Task: estimate the RPBE result for Ag2InSn in P3m1 (+1% biaxial strain in the (0001) plane) (remark: doubtful).
Answer: average DOS within approximately ±0.2 eV of the Fermi level 0.326 states/eV per atom

Task: estimate the rev-vdW-DF2 result for the barium tin oxide BaSnO2 in P4mm.
Answer: electron effective mass m* 0.46 m0

Task: estimate the DFT (r2SCAN) result for the barium calcium zirconium oxide BaCaZr2O6 in P4/mmm.
Answer: formation enthalpy -3.50 eV atom⁻¹

Task: estimate the DFT (LDA) result for HPbOCl in Pnma (+6.75% shear strain between [001] and [010]).
Answer: electron effective mass m* 0.81 m0

Q: What does DFT (PBEsol) give for a free-standing 2D crystal of PtS2Se2Zr (in-plane strain: +0.75%, biaxial)?
A: The energy difference ΔE with respect to the unstrained lattice is 0.911 meV per atom and the avg. in-plane σ2D (tension > 0) is 0.650 N/m.

Task: estimate the r2SCAN+D4 result for Al4AsGaP4 in R3m (remark: without LO-TO splitting).
Answer: highest-frequency Γ mode without LO–TO splitting 482 cm^-1

Q: What does PET-OMat-S (machine-learned potential) give for the Al-W-Co compound AlWCo6 in P4/mmm?
A: The average volume per atom is 11.4 A^3/atom.

Q: What does DFT (PBE) give for the zinc tin oxide ZnSnO3 in Cm?
A: The formation enthalpy is -1.35 eV atom⁻¹.

Q: What does HSE06@PBE give for In2AlN3 in P-3m1 (-2.4% uniaxial strain along [11-20])?
A: The theoretical direct band gap is 1.830 eV.

Task: estimate the DFT (PBE) result for the calcium strontium tin oxide CaSrSn2O6 in P4/mmm (remark: doubtful: it includes the strain energy of another functional's geometry).
Answer: formation enthalpy -1.96 eV atom⁻¹

Q: What does DFT (PBE) give for CO8Si2Sn in C2?
A: The formation enthalpy is -1.88 eV atom⁻¹.

Q: What does MACE-MPA-0 (machine-learned potential) give for the lead zirconium titanium oxide Pb2ZrTiO6 in Pmm2?
A: The bulk modulus B0 is 64 GPa.
In the lab, PbZr0.5Ti0.5O3 (alloy) shows a bulk modulus of 76 GPa (ceramic, sample possibly porous).